compound & space group & case & theory & result \\
\hline
monoclinic Ag₂HgSnTe₃S & #8 & - & r2SCAN+rVV10 & average volume per atom 30.7 Å^3/atom \\
tetragonal Sr₅Cu₂O₈ & #139 & - & r2SCAN+U & K0 106 GPa \\
tetragonal CaBe₂N₂ & #140 & - & r2SCAN+rVV10 & shear elastic modulus 73 GPa; Young's modulus (Y) 183 GPa \\
Sc5TeSe5 & C2/m & - & DFT-r2SCAN & total magnetic moment per atom 0.00 μB per atom \\
L12 PdCu₃ & #221 & (1 0 0) face & DFT-r2SCAN & surface energy per unit area 1.75 J/m² \\
monoclinic Te₂O₅ & #4 & - & strained cells' levels (r2SCAN, without spin-orbit coupling) & CBM deformation potential E_def 5.1 eV \\
tetragonal SmNi₄As₂ & #136 & (2 0 1) face, spin-unpolarized & DFT-r2SCAN & vacuum work function 4.04 eV \\
monoclinic SrLaMgTaO₆ & #7 & (1 1 3̄) face & DFT-r2SCAN & surface energy per unit area 1.39 J/m² \\